Calculated properties

formula; case; method; remark; binding energy of occupied level 15 (counted from the highest, with levels of like energy grouped) [eV]; binding energy of occupied level 16 (counted from the highest, with levels of like energy grouped) [eV]; binding energy of occupied level 17 (counted from the highest, with levels of like energy grouped) [eV]; binding energy of occupied level 18 (counted from the highest, with levels of like energy grouped) [eV]; binding energy of occupied level 19 (counted from the highest, with levels of like energy grouped) [eV]; binding energy of occupied level 20 (counted from the highest, with levels of like energy grouped) [eV]
gaseous PH(NEtMe)2; name: bis(ethylmethylamino)phosphine; G0W0@ωB97X-D3(BJ)//ωB97X-D3(BJ); not checked against measurements; 20.7; 21.8; 22.4; 24.0; 27.6; 28.2